DD-PBE0 run on self-trapped holes (a peroxide at charge +2) in amorphous InGaZnO4 (cooled at 3 K/ps), on atoms within a few Å of an O site at the top of the valence band, originally bonded to Ga at 1.82 Å, Zn at 1.89 Å, Zn at 1.90 Å (remark: a learned potential made the glass; not checked against measurements, and a related check on crystals missed; one site in one model) finished: (+2/0) defect level below the bottom of the conduction band = 2.13 eV, (+2/0) defect level above the top of the valence band = 1.55 eV